DFT results

Task: estimate the DFT-HSE06 result for tetragonal RuTi4Al5 in P4/mmm.
Answer: computed band gap 0.0 eV

Q: What does DFT-PBEsol give for orthorhombic Y2Co2In in Immm?
A: The density of states within about 0.2 eV of the Fermi level is 0.785 states/eV per atom, the spin polarisation near the Fermi level is 6.04 % and the largest spin moment on one atom is 0.267 μB.

Task: estimate the DFT-PBEsol result for trigonal Na3Li3Zn2NiO6 in P31m.
Answer: net moment 0.1 μB/atom

Task: estimate the DFT-HSE06 result for hexagonal CeZnMg in P6_3/mmc (remark: doubtful: it includes the strain energy of another functional's geometry).
Answer: energy of formation -0.2 eV/atom

Q: What does DFT-HSE06 give for PbZn3SSe3 in Pmm2 (+0.5% uniaxial strain along [010])?
A: The computed band gap is 1.4 eV.

Task: estimate the DFT-HSE06 result for monoclinic La8Y2Sb2SeS3 in C2/m.
Answer: energy of formation -1.3 eV/atom

Task: estimate the DFT-r2SCAN result for triclinic Y2Ag2MgGa2 in P1 (P1 order).
Answer: density 6.286 g/cm³, mean distance to the nearest neighbour 2.782 Å, lattice constant a 5.730 Å, lattice constant b 7.149 Å and lattice constant c 8.109 Å

Q: What does OFR2 give for trigonal Mo2W2S7Te in P3m1?
A: The mean electron mass is 0.45 m_e.

Task: estimate the HLE17 result for InO in P41212.
Answer: mean electron mass 0.68 m_e

Task: estimate the DFT-HSE06 result for NbCo4Al in F-43m.
Answer: density of states within about 0.2 eV of the Fermi level 0.564 states/eV per atom, shear modulus (Hill average) 92.28 GPa, Young's modulus (Hill average) 245.7 GPa, elastic constant C11 350.2 GPa, elastic constant C12 189.3 GPa and elastic constant C44 101.1 GPa

Task: estimate the LAK result for a nanosheet of GaB3N2P2 (remark: doubtful).
Answer: electron affinity 3.3 eV

Task: estimate the DFT (LDA) result for tetragonal LaOs2Ga2C in P4/mmm.
Answer: density of states within about 0.2 eV of the Fermi level 0.506 states/eV per atom, shear modulus (Hill average) 117.5 GPa, Young's modulus (Hill average) 293.5 GPa, elastic constant C11 420.5 GPa, elastic constant C12 153.7 GPa and elastic constant C13 87.99 GPa